Computed values

1T-ZrSe2; an optimally tuned hybrid (PBE-based, with a spin-orbit correction); calculated difference between the minimum direct gap and the fundamental gap with the optimally tuned hybrid functional 0.82 eV